{"formula": "Sn3SiO5", "sg": "P-6", "xc": "r²SCAN+rVV10", "crystallographic density Dx [g/cm^3]": 5.15, "energy above the lowest-energy combination of other phases [meV/atom]": 158, "cohesive energy [eV atom⁻¹]": 5.11}
{"formula": "tetragonal Y₂HgS₄", "sg": "No. 119", "xc": "r²SCAN+rVV10", "crystallographic density Dx [g/cm^3]": 5.24, "energy above the lowest-energy combination of other phases [meV/atom]": 52, "cohesive energy [eV atom⁻¹]": 4.86}
{"formula": "K2OsNbO6", "sg": "Fm-3m", "xc": "r²SCAN+rVV10", "crystallographic density Dx [g/cm^3]": 6.24, "cohesive energy [eV atom⁻¹]": 5.62, "electronic density of states at the Fermi level N(EF) [per eV per atom]": 0.092}
{"formula": "trigonal YAl₃Se₆", "sg": "No. 162", "xc": "r²SCAN+rVV10", "crystallographic density Dx [g/cm^3]": 4.14, "energy above the lowest-energy combination of other phases [meV/atom]": 48, "cohesive energy [eV atom⁻¹]": 4.43}
{"formula": "orthorhombic YTa₃N₆", "sg": "No. 19", "xc": "r2SCAN", "crystallographic density Dx [g/cm^3]": 9.70, "energy above the lowest-energy combination of other phases [meV/atom]": 14, "cohesive energy [eV atom⁻¹]": 7.09}
{"formula": "rhombohedral Y₂CoTi₂N₅", "sg": "No. 166", "xc": "r2SCAN", "crystallographic density Dx [g/cm^3]": 5.38, "energy above the lowest-energy combination of other phases [meV/atom]": 204, "cohesive energy [eV atom⁻¹]": 6.02, "electronic density of states at the Fermi level N(EF) [per eV per atom]": 0.14}
{"formula": "triclinic Hf₂S₅", "sg": "No. 2", "xc": "r²SCAN+rVV10", "crystallographic density Dx [g/cm^3]": 5.41, "energy above the lowest-energy combination of other phases [meV/atom]": 54, "cohesive energy [eV atom⁻¹]": 5.62}
{"formula": "monoclinic RhZrSbSe₅", "sg": "No. 12", "xc": "r²SCAN+rVV10", "crystallographic density Dx [g/cm^3]": 6.15, "energy above the lowest-energy combination of other phases [meV/atom]": 70, "cohesive energy [eV atom⁻¹]": 4.33}
{"formula": "trigonal Rb₃YNb₂O₈", "sg": "No. 164", "xc": "r2SCAN", "crystallographic density Dx [g/cm^3]": 4.17, "energy above the lowest-energy combination of other phases [meV/atom]": -4, "cohesive energy [eV atom⁻¹]": 5.82}
{"formula": "monoclinic MgMn₆O₁₂", "sg": "No. 9", "xc": "r²SCAN+U", "crystallographic density Dx [g/cm^3]": 4.61, "energy above the lowest-energy combination of other phases [meV/atom]": 25}
{"formula": "tetragonal AgI", "sg": "No. 113", "xc": "r²SCAN+rVV10", "crystallographic density Dx [g/cm^3]": 6.71, "energy above the lowest-energy combination of other phases [meV/atom]": 32, "cohesive energy [eV atom⁻¹]": 2.55, "observed": "AgI (iodargyrite, P63mc): density = 5.69 g/cm³; AgI (phase not stated): cohesive energy = 453.23 kJ/mol (enthalpy of atomisation at 298.15 K)"}
{"formula": "orthorhombic NiO₂", "sg": "No. 58", "xc": "r²SCAN+U", "crystallographic density Dx [g/cm^3]": 5.46}